At the mTASK level, a two-dimensional (2D) nanosheet of AsS2 (space group C2) (N = 3 layers) shows an E_vac − E_VBM of 5.84 eV.